First-principles data

When the reaction SiMe3* → SiMe2* + Me* (further dissociation; following SiMe3(NMe2) → SiMe3* + NMe2*; the grafted Si is bonded to three Co of the surface) on clean Co(0001) (0.84 nm² cell) is calculated with transition-state theory on r2SCAN+rVV10 (remark: not checked against measurements), the log10 of the rate constant in s⁻¹ at 100 °C is 6.6, the log10 of the rate constant in s⁻¹ at 200 °C is 7.8, the log10 of the rate constant in s⁻¹ at 300 °C is 8.6 and the log10 of the rate constant in s⁻¹ at 400 °C is 9.1. When aqueous [SiO2F2]²⁻ (tetrahedral, singlet) is calculated with B3LYP-D4/C-PCM with no outer waters, the highest ν_harm is 1067 cm⁻¹. When a rutile (101) TiO2/SnO2 SL (2 and 1 cation planes in turn, stress-free, space group P21/c, the ideal rutile cell's axes) is calculated with LDA (remark: the same calculation in r2SCAN+rVV10 missed its lab check; the rutile cell can't hold a distortion that may lower it; undoped rutile TiO2 comes out much too soft), the soft phonon frequency for polarization along a is 160 cm⁻¹, the soft-mode frequency along the b axis is 122 cm⁻¹, the frequency of the soft mode polarized along c is 119 cm⁻¹, the fraction of the a-axis ionic permittivity due to the soft mode is 0.43, the soft-mode fraction of the ionic dielectric constant along b is 0.59 and the soft-mode fraction of the ionic dielectric constant along c is 0.10. We ran r2SCAN+rVV10 on a surface Ru atom (bonded to 9 Ru, and to Cl and Mo of the adsorbate; 0.1 Å above the adsorbate-free surface's top heavy atom; one of 2 alike) beside intact adsorbed MoCl5 on clean Ru(0001) (coverage 0.99 per nm²) and found that its d_min(Ru–Ru) is 2.63 angstrom, its d_max(Ru–Ru) is 2.77 angstrom, its ruthenium–chlorine bond distance to the adsorbate is 2.39 angstrom and its ruthenium–molybdenum bond distance to the adsorbate is 2.90 angstrom. When a C atom (bonded to H, 2 C and Ru; one of 8 alike) of intact adsorbed RuCp2 on pristine RuAl (110) facet (coverage 1.00 per nm²) is calculated with RPBE ΔSCF on r2SCAN+rVV10 geometries (remark: not checked against measurements; at best metastable, as a reacted form is lower; the hole is probably overscreened in this small cell; a charge-transfer final state, so the main line may lie higher), the chemical shift of the carbon 1s binding energy relative to C with one H, 2 C and one Ru as neighbours in ruthenocene vapour, with the surface's pre-adsorption work function added is -0.15 eV. We ran rev-vdW-DF2 on r2SCAN+rVV10 geometries on Y on free-standing graphene with a quadruple vacancy formed by removing one C and its three nearest neighbours (remark: not checked against measurements; leaving the opening costs more) and found that its energy barrier for passing through the monolayer from its lowest-energy site is 0.76 eV. When the Ir(111) surface reaction CpH_ads → Cp_ads + H_ads is calculated with r2SCAN+rVV10//rev-vdW-DF2 (remark: not checked against measurements), the ΔE_rxn (species adsorbed separately) is -0.46 eV. We ran r2SCAN on HSE06 geometries on Re on the Si site in α-quartz silica in P3_221, no. 154 (charge -1, spin 2, about C2 symmetry) (remark: the ground state is unsure) and found that its integrated spin density summed over all O sites is 0.83 electrons, its integrated spin density summed over all Re sites is 3.11 electrons and its integrated spin density summed over all Si sites is 0.06 electrons. When a N–vacancy defect pair (N_O–V_O) in m-zirconia (charge 0, spin 1/2, on the O site with 4 Zr at a mean 2.21 Å and the O site with 3 Zr at a mean 2.09 Å, about C1 symmetry, nucleus: Zr with 5 O at 2.06 to 2.29 Å and 1 N at 2.09 Å, 3.48 Å from the atom with the most spin) is calculated with HSE (remark: hardly checked against measurements for such a metal; the orbital term is left out, and may be large; the isotropic part lacks core polarization), the b(⁹¹Zr) (axial hf coupling, A∥ = a + 2b) is -8.87 MHz. We ran LAK on r2SCAN geometries on an O atom (bonded to 2 In and 1 Ga; 2.71 Å from the defect) at an O vacancy holding two H (charge 0; as two H on metals; the missing O was bonded to 2 Ga and 1 Zn; nearest metals Ga at 1.7 Å, Ga at 1.9 Å, Zn at 2.0 Å, Zn at 3.8 Å and In at 3.9 Å) in non-crystalline InGaZnO4 (remark: such values missed their lab check; a learned potential made the glass) and found that its ¹⁷O quadrupole coupling C_Q (eQV_zz/h) is 3.79 MHz. When the product complex of the gas-phase protolysis Cu(iPr-amd) + HI → CuI + HiPr-amd (singlet; HiPr-amd: N,N'-diisopropylacetamidine, iPr-amd: N,N'-diisopropylacetamidinate) is calculated with ωB97M-V//ωB97X-D3(BJ) (remark: not checked against measurements), the ΔH(298 K) relative to separated reactants is -302.2 kJ/mol. We ran optB88-vdW//rev-vdW-DF2 on cleavage of chlorine from surface-bound SiBr3Cl, with SiBr3 and Cl both staying adsorbed, on TaSi2(10-12) terminated by silicon (remark: not checked against measurements) and found that its ΔE_rxn (species adsorbed separately) is -1.11 eV. When Hf in place of Al at the 180° domain wall on (21-30) in wurtzite AlN (an IDB* with a kink every 2½ cells, whose step moves those kinks, at +4% biaxial strain across the polar axis, charge +1, one defect per 83 Å² of wall) is calculated with PBEsol on r2SCAN+rVV10 geometries (remark: not checked against measurements; uncorrected for its images' field, which can attract the wall), the energy of attraction between the defect and the domain wall (negative if they repel) is 0.140 eV and the defect energy offset between the two domains, magnitude is 0.000 eV. When AuGa2 in Fm-3m is calculated with r²SCAN, the lattice constant a is 6.0985 angstrom. In the lab, it shows a = 6.075 Å (fluorite type). We ran ωB97X-D3(BJ) on gaseous WBr2⁺ (quartet, cation of: tungsten dibromide) and found that its Hirshfeld charge q(W) is 0.71 e, its Hirshfeld charge on each Br atom is 0.15 e, its unpaired spin population on tungsten from Hirshfeld analysis is 2.97 and its spin population (Hirshfeld) of each bromine atom is 0.01. We ran r2SCAN+rVV10 on Sc single atom + 21.8° 5/7 tilt GB (B-B bonds) in free-standing h-BN monolayer (where it lands from above) (remark: this method missed its lab check) and found that its out-of-plane position relative to the sheet center plane is 2.01 angstrom. When non-polar orthorhombic (Pbcn) HfO2 with Ca on 6.25% of the cation sites and Mo on 6.25% of the cation sites (stress-free, one quasi-random Hf28Ca2Mo2O64 cell) is calculated with r2SCAN+rVV10, the average volume per cation is 36.48 Å^3. We ran r2SCAN-D4/SMD//B3LYP-D4 on the wet-etch step in which aqueous F⁻ breaks the Sn-O bond of the SnO2 cluster model Sn(OH)2F-OSn(OH)3 (3 further explicit waters, etchant at 1 mol/L, a path on which the metal first binds the new group) (remark: this method missed its lab check; the change with temperature is unreliable; the metal has fewer neighbors than in many solids, so may react far more easily than its film; the metal may hold too few waters; ωB97M-V's barriers on metals are below measured ones; forms with a further bridge, which can be much lower, were left out) and found that its log10 of the Eyring rate constant per bond (s⁻¹) at 80 °C and 1 M etchant is 4.6. When the loss of one O atom from adsorbed HCO to the Rh(111) surface, leaving CH* and O*, at a CHC precoverage of 4.0 per nm² (1.01 nm² cell) is calculated with r2SCAN+rVV10//rev-vdW-DF2 (remark: the same calculation in rev-vdW-DF2 missed its lab check on clean surfaces' barriers; the surface itself rearranges; counts from the reactant's rearranged layer; the slab's lower magnetic state isn't used), the E_a,rev (from separately adsorbed products) is 1.92 eV and the TS energy shift, covered minus clean surface, gas-referenced is 0.49 eV. We ran rev-vdW-DF2 on the reaction Ti(CH2)(CH3)Cp2* → Ti(CH3)Cp2* + CH2* on Si-terminated C54-TiSi2(111) (remark: this method puts whole depositions too far uphill) and found that its ΔE_rxn (species adsorbed separately) is 0.03 eV. When CoF2 adsorbed on Si-terminated CoSi2(111) is calculated with r2SCAN+rVV10//rev-vdW-DF2 (remark: the same calculation in rev-vdW-DF2 missed its lab check on binding energies; some starts fell apart, so it may be short-lived), the ΔG_ads (harmonic approximation, 200 °C, 10 Pa) is -1.87 eV, the ΔG_ads (harmonic approximation, 300 °C, 10 Pa) is -1.61 eV and the ΔG_ads (harmonic approximation, 400 °C, 10 Pa) is -1.35 eV. When CO2 on the TiN(111) surface passivated by a complete layer of NH where the next N layer would be (coverage 1.08 per nm², intact) is calculated with r2SCAN+rVV10 (remark: an idealized termination; at best metastable, as a reacted form is lower in r2SCAN+rVV10), the net charge of the adsorbed species by Bader partitioning is -0.02 e and the Φ(with adsorbate) − Φ(without adsorbate) is 0.03 eV. When Zn substitutional at the Ga site of freestanding single-layer GaSe is calculated with HSE, the preferred charge state when the Fermi level lies at the middle of the band gap is -1 e, the largest stable q (signed) is 1 e and the lower end of the range of stable charges is -1 e. We ran transition-state theory on rev-vdW-DF2//r2SCAN+rVV10 on the reaction [C5H7O2]* + Mo(CO)6 → [C5H7O2]Mo(CO)5* + CO at a full inhibitor layer of acetylacetone (enol) (bound by Hacac → C5H7O2* + ½ H2; 2.7 per nm²) on bare W(110) (1.48 nm² cell, gas at 10 Pa) (remark: not checked against measurements; with estimated vibrations) and found that its log10 of the surface reaction rate constant relative to the adsorbed state, k in s⁻¹, T = 250 °C is -9.2. When the gas-phase DI channel e⁻ + SiClI3 → 2e⁻ + SiI3⁺ + Cl is calculated with r2SCAN-D4//ωB97X-D3(BJ) (remark: not checked against measurements), the thermochemical reaction threshold ΔE(0 K) is 11.45 eV. We ran transition-state theory on r2SCAN+rVV10 on the reaction O-H* + MoOCl4 → O-MoOCl3* + HCl on amorphous WO3 with 4.1 OH per nm² (a model of tungsten's native oxide) (1.46 nm² cell, gas at 10 Pa) (remark: this method missed its lab check on sticking probabilities; a lower path may exist; one patch of a glass that a learned potential made; the saddle may be that of another motion) and found that its log10 of the site-normalised net rate (s⁻¹) at 150 °C, parallel reactions not considered is 1.0, its log10 of the site-normalised net rate (s⁻¹) at 250 °C, parallel reactions not considered is 0.8, its log10 of the site-normalised net rate (s⁻¹) at 350 °C, parallel reactions not considered is 0.7 and its log10 of the site-normalised net rate (s⁻¹) at 450 °C, parallel reactions not considered is 0.6. When gaseous Al(C2H5)2(EtCp) (10 Pa in 100 Pa of N2) is calculated with unimolecular rate theory on CCSD(T)//PBE0-D3(BJ) (remark: the same calculation in ωB97M-V missed its lab check on main-group rates), the log10 of the total first-order rate constant for one-step unimolecular decomposition, in s⁻¹, at 100 °C is -10.3, the log10 of the total first-order rate constant for one-step unimolecular decomposition, in s⁻¹, at 200 °C is -5.3, the log10 of the total first-order rate constant for one-step unimolecular decomposition, in s⁻¹, at 300 °C is -2.1, the log10 of the total first-order rate constant for one-step unimolecular decomposition, in s⁻¹, at 400 °C is 0.2 and the T at which k_uni,tot = 0.01 s⁻¹ (one-step decomposition) is 305 °C. When polar orthorhombic (Pca21) HfO2 with Sm on 18.8% of the cation sites and compensating vacancies on 4.69% of the O sites (stress-free, one quasi-random Hf26Sm6O61 cell) is calculated with r2SCAN+rVV10 (remark: not checked against measurements; the polar phase is strongly distorted), the a is 5.238 angstrom, the unit-cell edge b is 5.122 angstrom and the c-axis lattice constant is 5.142 angstrom. When P42/nmc tetragonal ZrO2, Ni on 9.38% of cation sites, compensating O vacancies on 4.69% of O sites (stress-free, one quasi-random Zr29Ni3O61 cell) is calculated with HSE06 on r2SCAN+rVV10 geometries (remark: not checked against measurements), the calculated VBM–CBM gap (counting any defect levels) is 4.3 eV. We ran PBE0-D3(BJ)/SMD//B3LYP-D4 on the rupture of the Si–N bond of Si(NHSiH3)2F-NHSiH3 (a molecular model of silicon nitride) by the OH⁻ anion together with the N(CH3)4⁺ cation in water (3 further explicit waters, etchant at 1 mol/L, its parts already together, associative path) (remark: this method missed its lab check) and found that its reactant-complex free energy at 25 °C, referenced to the free reactants is 17.9 kJ/mol, its ΔG_TS1 relative to the sum of the isolated reactants (Si–O bond making, T = 25 °C) is 37.9 kJ/mol, its relative Gibbs energy of intermediate 1 (adduct, 25 °C, separated reactants = 0) is -11.7 kJ/mol, its ΔG of the second intermediate vs. separated reactants (adduct, 25 °C) is 16.1 kJ/mol, its TS3 free energy vs. free reactants (H transfer with Si-N bond rupture, 25 °C) is 18.9 kJ/mol and its relative Gibbs energy of the post-reaction complex (25 °C, separated reactants as zero) is -34.5 kJ/mol. When the gas-phase DI channel e⁻ + BH2F → 2e⁻ + BHF⁺ + H is calculated with ωB97M-V//ωB97X-D3(BJ) (remark: not checked against measurements), the thermochemical reaction threshold ΔE(0 K) is 12.31 eV. When the gas-phase dissociative ionization e⁻ + GeF(NH2) → Ge(NH2) + F⁺ + 2 e⁻ is calculated with r2SCAN-D4//ωB97X-D3(BJ) (remark: not checked against measurements), the thermochemical reaction threshold ΔE(0 K) is 23.01 eV.